With SevenNet-l3i5 (machine-learned potential), we obtain for In$_5$GaN$_3$Sb$_3$ (space group Pmm2, #25) an enthalpy of formation of 0.19 eV/atom.